free-standing HfO<sub>2</sub> slab (parent phase: tetragonal P42/nmc, orientation: (101), cation layers: 2), indexed with a = 3.6 Å, b = 3.6 Å, c = 5.2 Å, slab cell relaxed in plane, per-area values normalized to the as-cut area, no adsorbates by r2SCAN+rVV10 (remark: not checked against measurements; the film left that phase as it relaxed, and what it became depends on the search) → mean bond length of O bound to 3 cations (at the surface) 2.14 Å, mean Bader charge of O bound to 3 cations (at the surface) -1.33 e, mean bond length of O bound to 4 cations (at the surface) 2.14 Å, mean Bader charge of O bound to 4 cations (at the surface) -1.33 e
free-standing α-Ga<sub>2</sub>O<sub>3</sub>(0001) slab (corundum, R-3c) with 6 cation layers, indices for (a, b, c) = (5.0, 5.0, 13.4) Å, 1 H<sub>2</sub>O(ads) per 22 Å² on each side by r2SCAN+rVV10 (remark: not checked against measurements) → mean bond length of O bound to 3 cations (at the surface) 1.89 Å, mean Bader charge of O bound to 3 cations (at the surface) -1.30 e, mean bond length of OH bound to 1 cation (at the surface) 1.79 Å, mean Bader charge of OH bound to 1 cation (at the surface) -0.64 e, mean bond length of OH bound to 3 cations (at the surface) 2.05 Å, mean Bader charge of OH bound to 3 cations (at the surface) -0.65 e
free-standing (101) slab of polar orthorhombic (Pca21) ZrO<sub>2</sub> with 8 cation layers, P ∥ c, 2 H<sub>2</sub>O(ads) per face and 1 H⁺ transferred (+ face → − face) per 37 Å² cell by r2SCAN+rVV10 (remark: not checked against measurements) → mean bond length of O bound to 3 cations (at the polarization's negative face) 2.13 Å, mean Bader charge of O bound to 3 cations (at the polarization's negative face) -1.32 e, mean bond length of OH bound to 1 cation (at the polarization's negative face) 2.10 Å, mean Bader charge of OH bound to 1 cation (at the polarization's negative face) -0.70 e, mean bond length of OH bound to 2 cations (at the polarization's negative face) 2.21 Å, mean Bader charge of OH bound to 2 cations (at the polarization's negative face) -0.71 e
free-standing Hf<sub>0.5</sub>Zr<sub>0.5</sub>O<sub>2</sub> slab (parent phase: tetragonal P42/nmc, orientation: (100), cation layers: 5), hkl relative to a 3.6 Å × 3.6 Å × 5.2 Å cell, alternating Hf and Zr cation planes, unpassivated by r2SCAN+rVV10 (remark: not checked against measurements) → mean bond length of O bound to 3 cations (at the surface) 2.16 Å, mean Bader charge of O bound to 3 cations (at the surface) -1.32 e